| compound | space group | method | result |
|---|---|---|---|
| YSc$_{4}$Ga$_{2}$N$_{7}$ | Cm | PBEsol | avg. distance from Ga to its 6 NNs 2.231 Å |
| Sc3AlGa2N6 | C2/m | PBE | avg. distance from Ga to its 6 NNs 2.169 Å; avg. distance from Al to its 6 NNs 2.115 Å |